First-principles data

ordered Sr$_{0.5}$Ca$_{0.5}$S$_{2}$ (P2/c) was studied in HSE06, where its formation energy equals -1.47 eV per atom.
Within r2SCAN, Hg4STe3 (P3m1) is found to have a formation energy of -0.17 eV per atom.
NaGeSb (R3m) was studied in r2SCAN, where its formation energy equals -0.26 eV per atom.
MnRuP4 (P2/m) was studied in AM05 (remark: doubtful: it includes the strain energy of another functional's geometry), where its formation energy equals -0.59 eV per atom.
RbPbSbCl$_{6}$ (P312) was studied in HSE06, where its formation energy equals -1.29 eV per atom.
CaRhNiSi2 (I-4m2) was studied in AM05, where its formation energy equals -0.81 eV per atom.
Pt$_{3}$Ni$_{3}$Ge$_{2}$Si (P$\bar{6}$2m) was studied in r2SCAN, where its formation energy equals -0.46 eV per atom.
Within MS2, AuSiAs (R3m) is found to have a formation energy of 0.04 eV per atom.
Nb$_{3}$Ru (Pm$\bar{3}$n) was studied in PBEsol, where its formation energy equals -0.21 eV per atom.
Rb$_{2}$Sn$_{2}$PSb (P3m1) was studied in PBEsol, where its formation energy equals -0.32 eV per atom.
RbH$_{2}$SI (Pmma) was studied in HSE06, where its formation energy equals -0.78 eV per atom.
TaRhCo (P6$_{3}$/mmc) was studied in r2SCAN, where its formation energy equals -0.32 eV per atom.
Within PBEsol, La2ZnSi (Pmc21) is found to have a formation energy of -0.51 eV per atom.
Au3SnBi2 (I4/mmm) was studied in LDA, where its formation energy equals -0.05 eV per atom.
As measured, Tl2WO4 (phase not stated) has a formation enthalpy of -1159 kJ/mol (298 K). Within PBEsol, thallous tungstate (I$\bar{4}$2m) is found to have a formation energy of -1.55 eV per atom.
Rb$_{4}$SnGe$_{3}$Sb$_{2}$Bi$_{2}$ (Cm) was studied in r2SCAN, where its formation energy equals -0.29 eV per atom.